First-principles data

PBEsol+DMFT run on Zr3AlC2 MAX phase [P63/mmc], Pd_Al defect, 1 out of 6 finished: largest long-lived d-shell local moment in the paramagnetic state = 0.000 Bohr magnetons, largest instantaneous d-electron local moment = 0.738 Bohr magnetons